DFT results

CaMnZnP2 (P2/m), (100) surface by r²SCAN => surface energy σ 0.84 J/m^2
Ti$_4$Ru$_3$Cu$_3$ intermetallic (R-3m) by r²SCAN => total magnetic moment per atom 0.00 Bohr magnetons per atom
MgNi$_2$Bi intermetallic (Amm2) by r²SCAN+rVV10 (remark: the magnetic order is undecided) => largest local moment 0.43 μ_B, μ_0M_s 0.00 T, spin polarization ratio at the Fermi energy (absolute value) 0.00 %, energy change from FM to the most stable non-FM ordering 0.0 meV per magnetic atom
Na2ZrO3 (C2/c) by HSE => formation energy from the elements -2.66 eV/atom
zinc gold gallium selenide ZnAu$_3$GaSe$_4$ (P2) by r²SCAN+rVV10 => volumetric mass density 7.98 g/cm^3, formation energy with respect to competing phases 159 meV per atom, cohesive energy 3.25 eV/atom
potassium titanium telluride K$_2$Ti$_5$Te$_8$ (Pm), double counting: fixed, bands: pbesol, kelvin: 600 by PBEsol+DMFT at 600 K with a fixed double counting => DMFT magnetic-ion character of the band-edge states (lesser of the two edge values, 0 if there is no gap or a broad band defines it) 0.00 %
Cu$_2$Zn intermetallic (Fm-3m) by r²SCAN => formation energy from the elements -0.08 eV/atom
LaCoSi2 (Cmcm) by r²SCAN => volumetric mass density 5.87 g/cm^3, formation energy with respect to competing phases 26 meV per atom, cohesive energy 5.18 eV/atom, DOS at the Fermi level 0.48 per eV per atom